Si(nPr)Cl3 adsorbed on Si(100)-(2×1), with one Cl on each dimer atom, coverage 0.85 per nm², intact
functional: RPBE-D3//r²SCAN+rVV10
remark: not checked against measurements
adsorption energy E_ads (negative = exothermic): -0.38 eV

fluorinated monoclinic HfO2(001), with 7.6 bridging F per nm², etch step *HfF2 + *O + HF(g) + HF(g) → *HfF2-F + *O-H + HF(g) (HF splitting its H-F bond over HfF2 and O, with a second HF as the proton's relay), 1.06 nm² cell
functional: rev-vdW-DF2//r²SCAN+rVV10
remark: not checked against measurements; no saddle was found; the barrier from the intact adsorbed state is unknown; the surface is metastable, as it has a lower form
overall activation energy with desorption included, taken as the largest climb from any state to a later one: 0.56 eV

a-InGaO (In:Ga = 1:1), O atom (bonded to 4 In; 2.71 Å from the defect) at an O vacancy (charge +2; the missing O was bonded to 3 In; nearest metals In at 1.9 Å, In at 2.3 Å, In at 2.4 Å, In at 3.1 Å and Ga at 3.2 Å)
functional: r²SCAN
remark: not checked against measurements; a learned potential made the glass; without the cell's charged background, about 0.2 eV higher per unit of positive charge; with the core hole its sign may differ
initial-state O 1s binding energy relative to the average for oxygen in the defect-free film: 0.16 eV
change in the atom's initial-state O 1s binding energy on introducing the defect: 0.30 eV

CuAl2 (I4/mcm, tetragonal), interstitial N paired with interstitial O, θ phase structure, 96-site supercell, 4.93 Å apart, sharing no host neighbours, N beside 4 Al, O beside 4 Al
functional: r²SCAN
remark: not checked against measurements
binding energy E_b (positive values indicate an attractive interaction): -0.041 eV

gaseous bis(cyclopentadienyl)dimethylhafnium (HfCp2Me2), Hf atom (bonded to 12 C), isolated molecule
functional: PBEsol ΔSCF on r²SCAN+rVV10 geometries
remark: its lab check passed, but lacked some of these elements; less sure for a transition metal in a compound
Hf 4f7/2 binding energy shift relative to Hf bonded to 4 Cl in gas-phase HfCl4: -3.10 eV

gas-phase reaction GaMe2Et → GaMe2 + Et
functional: CCSD(T)//PBE0-D3(BJ)
remark: not checked against measurements
reaction enthalpy for bond cleavage at 298 K: 300.9 kJ/mol

zinc-blende InAs (F-43m), Sb on As's site, neutral
functional: GGA-PBEsol
remark: the host's gap nearly or wholly closes in this functional
Sb–In stretching force constant for the 4 nearest In neighbors: 5.5 eV/Å²

alpha-quartz SiO2 (P3221), F on O's site next to a vacancy of Si, charge 0, C1 symmetry, atom: the defect's O, with 1 O and 1 Si as neighbours
functional: r²SCAN
largest eigenvalue of the on-site force-constant matrix (all other atoms held fixed): 30.6 eV/Å²
self-force constant along the middle principal axis with the rest of the lattice frozen: 19.8 eV/Å²
self-force constant along the softest principal axis with the rest of the lattice frozen: 4.53 eV/Å²

AlI2(ads) → AlI(ads) + I(ads) on Al-terminated Al3Ti(110)
functional: rev-vdW-DF2
stretched Al-I bond length in the TS geometry (bond breaking): 3.38 Å
magnitude of the TS imaginary frequency with the slab atoms held fixed: 23 cm^-1
net Bader charge of the adsorbate at the transition state: -0.84 e
ΔZPE‡ (forward): -0.01 eV

an O vacancy in amorphous In-Ga oxide (In:Ga = 1:5), mean over samples
functional: HSE06 (relaxed in HSE06) + transition-state theory with r²SCAN prefactors
remark: a learned potential made the glass; not checked against measurements
diffusion activation energy of the defect (charge state +2, 100–400 °C): 1.54 eV

near-interface Si dangling bond with three Si back-bonds at HfO2/Si(001), 0.7 Å into the Si from interface 2, the lower (001) face of Si against HfO2, total charge 0, reaction: Si• + HCl → Si-Cl + H
functional: r²SCAN
remark: one path at one site in one model; the released atom ends up bonded, not free; the products have a lower arrangement; not checked against measurements
ΔE_FS vs. DB⁰ + HCl(g): -0.84 eV

Cu (Fm-3m, cubic), substitutional-interstitial Al-N pair (Al on the Cu site), 108-site supercell
functional: PBEsol on rescaled r²SCAN geometries
remark: not checked against measurements
maximum binding energy among the configurations examined (attraction positive): 0.346 eV

CHNCH adsorbed on the Al/Co termination of CoAl(110)
functional: optB88-vdW//rev-vdW-DF2
remark: the same calculation in rev-vdW-DF2 missed its lab check
energy of formation from CH4(g), NH3(g) and H2(g): 3.11 eV

clean (110) surface of tungsten, surface W atom (bonded to 10 W, and to O of the adsorbate; 0.1 Å above the adsorbate-free surface's top heavy atom; one of 2 alike) beside intact adsorbed MeCHO, coverage 0.88 per nm²
functional: PBEsol ΔSCF on r²SCAN+rVV10 geometries
remark: its lab check passed, but had no case like this
W 4f7/2 core-level binding energy (CLBE, Fermi-level reference, aligned to one measured peak): 31.39 eV
W 4f7/2 CLS relative to the substrate component: 0.00 eV

the fcc Rh(111) / 3.6 Si atoms per nm² / fcc Rh(111) junction, listed from the bottom up, close-packed rows parallel, the two leads aligned
functional: PBEsol + Landauer transport
remark: the same calculation in r2SCAN missed its lab check on sharp joins of pure metals; an idealized interface; a lower structure may exist
specific resistance (resistance × area): 0.238 fΩ m²
mean electron reflection probability: 34.0 %
specific Landauer conductance (per unit area): 1.429 ×10¹⁵ S/m²

solid C9H27PSi3 (SMILES C[Si](C)(C)P([Si](C)(C)C)[Si](C)(C)C), molecular crystal, space group P21/c, 4 formula units per primitive cell
functional: rev-vdW-DF2
remark: this method missed its lab check on differences between like compounds
zero-point energy difference (gas − solid): -2.0 kJ/mol